Calculated properties

| Compound | System | Method | Remark | Relative energy when substituting for Si in the bulk-like region of Si (main interface site = 0) [eV] | Substitutional impurity energy in the third atomic plane of silicon, referenced to the principal interface site [eV] | Relative energy when substituting for Si in the first TiSi atomic layer (main interface site = 0) [eV] | Dopant energy on the Si sublattice deep inside TiSi, relative to the primary interface site [eV] |
|---|---|---|---|---|---|---|---|
| P in place of Si at the interface of TiSi(001) on Si(111) | 1.95×10¹⁴ per cm² | HSE06 hybrid DFT | the contact is strongly strained; an idealized interface; the same calculation in r2SCAN failed its lab check | 1.37 | 1.11 | 0.00 | 0.53 |